Simulation summary

SevenNet-l3i5 (machine-learned potential) run on nickel disilicide (I4/mcm, No. 140), (100) surface, 5.5-Å-thick slab finished: specific surface energy = 1.19 J m-2